Simulation summary

Compound; Space group; System; Theory; Result
WGeSi; I4mm; (100) surface, 8.2 Å film; PBE; "mean distance to the nearest neighbour 2.597 Å; distance between the film's outermost nuclei 6.785 Å; shortest distance between two atoms 2.519 Å"
vanadium tungsten nitride (VWN2); Pmm2, No. 25; -; PBE; formation energy -0.70 eV/atom